Calculated properties

a-InGaZnO<sub>4</sub> (cooling rate 270 K/ps), O atom (bonded to 1 In and 2 Ga; 3.35 Å from the defect) at an O vacancy (charge +2; the missing O was bonded to 1 In and 3 Zn; nearest metals Zn at 1.9 Å, Zn at 2.1 Å, In at 2.6 Å, Zn at 2.9 Å and Ga at 3.3 Å) by DFT-r2SCAN (remark: such values missed their lab check; a learned potential made the glass; includes a lasting rearrangement of the glass) → ¹⁷O quadrupolar coupling constant C_Q 4.88 MHz, EFG tensor asymmetry 0.77